Calculated properties

## a Ga vacancy near the interface of SiO2 on the polar faces of GaN, 6.0 Å into the GaN from interface 1, the Ga face, (0001), of GaN against SiO2, at a site bonded to 4 N
HSE06 results
remark: one site in one model
total spin moment in charge state -3: 0.00 Bohr magnetons
minimum nitrogen–nitrogen separation across the vacancy in the -3 charge state: 3.41 Å

## a Mo vacancy near the interface of amorphous HfO2 on monolayer MoS2, 3.1 Å into the monolayer MoS2 from interface 2, at a site bonded to 6 S
HSE06+D3(BJ) results
remark: one site in one model; a broken-symmetry spin state
total spin moment in charge state +4: 0.00 Bohr magnetons
minimum sulfur–sulfur separation across the vacancy in the +4 charge state: 2.07 Å
maximum on-site spin moment from Hirshfeld partitioning, on S, charge state +4: -0.51 Bohr magnetons

## near-interface V_Ga at Al2SiO5/GaN(0001), 4.1 Å into the GaN from interface 2, the N face, (000-1), of GaN against Al2SiO5, at a site bonded to 4 N
HSE06 results
remark: one site in one model
total spin moment in charge state +4: 1 Bohr magnetons
minimum nitrogen–nitrogen separation across the vacancy in the +4 charge state: 1.26 Å
maximum on-site spin moment from Hirshfeld partitioning, on N, charge state +4: 0.75 Bohr magnetons

## Si on Ga's site with added H near the interface of pseudomorphic Al0.25Ga0.75N on GaN(0001), 4.2 Å into the Al0.25Ga0.75N from interface 1, the Ga face, (0001), of GaN against Al0.25Ga0.75N
HSE06 results
remark: one site in one model; the passivant doesn't stay bonded at the defect; its depth differs with its charge
total spin moment in charge state +2: 0.00 Bohr magnetons

## Ge vacancy with added 3 H near the interface of pseudomorphic Si0.5Ge0.5 on Si(001), 3.5 Å into the Si0.5Ge0.5 from interface 1
HSE06 results
remark: one site in one model
total spin moment in charge state -1: 0.00 Bohr magnetons

## interstitial H near the interface of HfO2 on Si(001), 0.7 Å into the amorphous HfO2 from interface 1, the upper (001) face of Si against HfO2, bonded to 1 O at charge +1, bonded to 1 Hf + 1 Si at charge -1
HSE06 results
remark: one site in one model; its rebonding leaves an atom further out short of a bond
total spin moment in charge state 0: 1 Bohr magnetons
shortest interatomic distance from the H atom to a bonded neighbour, Si, charge state 0: 1.506 Å
Q(H) from IAO analysis, charge state 0: -0.15 e
maximum on-site spin moment from Hirshfeld partitioning, on Si, charge state 0: 0.44 Bohr magnetons

## an O vacancy near the interface of HfO2 on GaAs(110), 4.2 Å into the amorphous HfO2 from interface 1, the upper (110) face of GaAs against HfO2, at a site bonded to 4 Hf
HSE06 results
remark: one site in one model
total spin moment in charge state 0: 0.00 Bohr magnetons
minimum hafnium–hafnium separation across the vacancy in the 0 charge state: 3.32 Å

## Cd_B–V_N complex in free-standing monolayer h-BN
HSE06 results
remark: such sites, shapes and spins missed their lab check
overall spin moment when the charge is +1: 1 Bohr magnetons
nearest-neighbour Cd–N distance in charge state +1: 2.08 Å
Bader charge of the Cd atom in charge state +1: 0.72 e
overall spin moment when the charge is 0: 0.0 Bohr magnetons
nearest-neighbour Cd–N distance in charge state 0: 2.02 Å
Bader charge of the Cd atom in charge state 0: 0.62 e

## one P atom on free-standing pristine monolayer 1H-WSe2, at the transition state for passing through
rev-vdW-DF2 on r²SCAN+rVV10 geometries results
remark: bonds of the sheet break open
total magnetization: 1 Bohr magnetons

## near-interfacial V_Si center in a Si4O5N2-on-Si(001) stack, 1.0 Å into the Si from interface 1, at a site bonded to 1 O + 3 Si
HSE06 results
remark: one site in one model; its rebonding leaves an atom further out short of a bond
total spin moment in charge state +2: 0.00 Bohr magnetons
d_min(O-Si) across the vacancy, q = +2: 1.67 Å

## O_i near the o-HfO2(100)/a-SiO2 interface, 1.2 Å into the amorphous SiO2 from interface 1, bonded to 2 O at charge +2, bonded to 1 Hf + 1 Si at charge -2
HSE06 results
remark: one site in one model
total spin moment in charge state -2: 0.00 Bohr magnetons
shortest interatomic distance from the O atom to a bonded neighbour, Si, charge state -2: 1.603 Å
Q(O) from IAO analysis, charge state -2: -0.85 e

## O-site P in free-standing BiOCl single layer
HSE06 results
remark: such sites, shapes and spins missed their lab check
overall spin moment when the charge is +2: 1 Bohr magnetons
nearest-neighbour P–O distance in charge state +2: 1.59 Å
Bader charge of the P atom in charge state +2: 0.66 e
overall spin moment when the charge is +1: 0.0 Bohr magnetons
nearest-neighbour P–O distance in charge state +1: 1.61 Å
Bader charge of the P atom in charge state +1: 0.43 e

## oxygen vacancy near the interface of germanium (001) with SiO2, 0.7 Å into the amorphous SiO2 from interface 2, at a site bonded to 1 Ge + 1 Si
HSE06 results
remark: one site in one model
total spin moment in charge state +1: 1 Bohr magnetons
d_min(Si-Ge) across the vacancy, q = +1: 3.84 Å
maximum on-site spin moment from Hirshfeld partitioning, on Ge, charge state +1: 0.47 Bohr magnetons

## missing O atom near the interface of an Al2O3 film on In0.5Ga0.5As(110), 4.2 Å into the amorphous Al2O3 from interface 2, the lower (110) face of In0.5Ga0.5As against Al2O3, at a site bonded to 3 Al
HSE06 results
remark: one site in one model
total spin moment in charge state +1: 1 Bohr magnetons
minimum aluminum–aluminum separation across the vacancy in the +1 charge state: 2.75 Å
maximum on-site spin moment from Hirshfeld partitioning, on Al, charge state +1: 0.32 Bohr magnetons

## hafnium on the zinc site near the interface of a-HfO2 on a-InGaZn4O7, 4.1 Å into the amorphous InGaZn4O7 from interface 1, at a site bonded to 4 O
HSE06 results
remark: one site in one model
total spin moment in charge state +2: 0.00 Bohr magnetons
shortest interatomic distance from the Hf atom to a bonded neighbour, O, charge state +2: 2.010 Å
Q(Hf) from IAO analysis, charge state +2: 1.49 e

## H interstitial at Si3N4/polar GaN interfaces, 2.5 Å into the GaN from interface 2, the N face, (000-1), of GaN against Si3N4, bonded to 1 N at charge +1, bonded to 2 Ga at charge -1
HSE06 results
remark: one site in one model; the H stays a proton, with its electrons on the stack's own atoms
total spin moment in charge state 0: 1 Bohr magnetons
shortest interatomic distance from the H atom to a bonded neighbour, N, charge state 0: 1.016 Å
Q(H) from IAO analysis, charge state 0: 0.28 e
maximum on-site spin moment from Hirshfeld partitioning, on Ga, charge state 0: 0.32 Bohr magnetons